Calculated properties

Crystal; Case; Method; Remark; ¹¹⁵In quadrupolar coupling constant C_Q [MHz]
a-InGaZnO4 at a low density of 5.53 g/cm³; In atom (bonded to 6 O at 2.11 to 2.34 Å), defect-free, quenched sample 5; LAK on r²SCAN geometries; "such values missed their lab check, which had only other elements; a learned potential made the glass"; 172